First-principles data

At the LDA level, the (11-20) surface of Pd2SeTe [P-6m2] (8.1 Å film) shows an average DOS within approximately ±0.2 eV of the Fermi level of 0.570 states/eV per atom.

According to GGA-PBEsol, hcp Zn [P63/mmc] has an average DOS within approximately ±0.2 eV of the Fermi level of 0.198 states/eV per atom and a mean Fermi velocity ⟨vF⟩ of 13.75 10⁵ m/s.

According to GGA-PBEsol, a 2D form of Pt₂SSeTe₂ [P3m1] (3-layer) has an average DOS within approximately ±0.2 eV of the Fermi level of 0.299 states/eV per atom.

At the GGA-PBEsol level, a (001)-oriented film of titanium disilicide (about 8 Å thick, with hafnium in place of the outermost titanium) shows an average DOS within approximately ±0.2 eV of the Fermi level of 0.543 states/eV per atom.

According to LDA, a sheet of ZrMoS4 [Pmmn] (2 layers) has an average DOS within approximately ±0.2 eV of the Fermi level of 0.624 states/eV per atom.

At the GGA-PBEsol level, the (11-20) surface of MgLu [P-6m2] (6.5 Å film) shows an average DOS within approximately ±0.2 eV of the Fermi level of 1.642 states/eV per atom.

According to r²SCAN, the (101) surface plane of Zr₂Fe [I4/mcm] (6.3 Å slab) has an average DOS within approximately ±0.2 eV of the Fermi level of 1.169 states/eV per atom.

At the GGA-PBEsol level, the (001) surface plane of cubic zirconium nitride (6.8 Å slab) shows an average DOS within approximately ±0.2 eV of the Fermi level of 0.311 states/eV per atom.

According to GGA-PBE, the (10-10) surface plane of Li₅Al₄ [P-3m1] (15.4 Å slab) has an average DOS within approximately ±0.2 eV of the Fermi level of 0.268 states/eV per atom.

At the LDA level, a sheet of FeI2 [P-3m1] (4 layers) (remark: not the ground state) shows an average DOS within approximately ±0.2 eV of the Fermi level of 1.298 states/eV per atom, a spin polarization near the Fermi level of -99.22 % and a largest local spin magnetic moment μ_spin of 3.450 μB.

According to GGA-PBEsol, the (111) surface of CrAu3 [Pm-3m] (7.0 Å film) (remark: doubtful) has an average DOS within approximately ±0.2 eV of the Fermi level of 0.570 states/eV per atom.

At the GGA-PBE level, the (100) surface of PtCu2 [I4/mmm] (5.5 Å film) shows an average DOS within approximately ±0.2 eV of the Fermi level of 0.621 states/eV per atom.

According to PW91, the (110) surface plane of ordered Hf₀.₅Ti₀.₅Si [P2₁/m] (15.1 Å slab) has an average DOS within approximately ±0.2 eV of the Fermi level of 0.570 states/eV per atom.

According to GGA-PBEsol, the (10-10) surface plane of HfReSi [P-62m] (12.0 Å slab) has an average DOS within approximately ±0.2 eV of the Fermi level of 0.492 states/eV per atom.

According to GGA-PBE, LiFeP [P4/nmm] has an average DOS within approximately ±0.2 eV of the Fermi level of 0.515 states/eV per atom.

At the GGA-PBE level, the (001) surface plane of palladium [Fm-3m] (11.7 Å slab) shows an average DOS within approximately ±0.2 eV of the Fermi level of 2.177 states/eV per atom.

At the GGA-PBEsol level, the (0001) surface plane of corundum-type titanium(III) oxide (4.6 Å slab) shows an average DOS within approximately ±0.2 eV of the Fermi level of 0.618 states/eV per atom.

According to GGA-PBEsol, the (110) surface plane of PtIn₂ [Fm-3m] (11.3 Å slab) has an average DOS within approximately ±0.2 eV of the Fermi level of 0.461 states/eV per atom.

According to LDA, the (0001) surface of LiZn3 [P63/mmc] (8.7 Å film) has an average DOS within approximately ±0.2 eV of the Fermi level of 0.327 states/eV per atom.

At the GGA-PBEsol level, the (0001) surface plane of C40 niobium disilicide [P6₄22] (8.8 Å slab) shows an average DOS within approximately ±0.2 eV of the Fermi level of 0.762 states/eV per atom.

At the GGA-PBE level, the (0001) surface plane of Pt₃In₂ [P6₃/mmc] (20.6 Å slab) (remark: doubtful) shows an average DOS within approximately ±0.2 eV of the Fermi level of 0.320 states/eV per atom.

According to GGA-PBE, the (101) surface plane of cupric oxide [P4₂/mmc] (10.2 Å slab) has an average DOS within approximately ±0.2 eV of the Fermi level of 0.620 states/eV per atom.

According to WC, the (110) surface plane of PtAgCu₂ [Pmm2] (6.6 Å slab) (remark: doubtful) has an average DOS within approximately ±0.2 eV of the Fermi level of 0.372 states/eV per atom.

According to GGA-PBEsol, the (111) surface plane of Cu3Au-type TiPt₃ (13.5 Å slab) has an average DOS within approximately ±0.2 eV of the Fermi level of 0.412 states/eV per atom.